Calculated properties

According to WC, Co2Ni2PdSi10 (Imm2) (remark: doubtful: it includes the strain energy of another functional's geometry) has a formation energy of -0.46 eV/atom.